{"formula": "trigonal Zr2TiMo3N6", "sg": "P312", "xc": "HSE06", "cell volume per atom [Å3/atom]": 10.5}
{"formula": "TiNi2Al3", "sg": "P4/mmm", "xc": "LDA", "density of states N(E) averaged over approximately EF ± 0.2 eV [states/eV per atom]": 0.559}